Task: estimate the r2SCAN meta-GGA result for Mg7Se5Te2 [R3m].
Answer: m_h* (harmonic average over directions) 0.552 m₀